DFT-PBEsol gives a (11-20) slab of ordered Cd0.5Zn0.5O (P3m1) (8.4 Å slab) a specific surface energy of 0.7 J/m².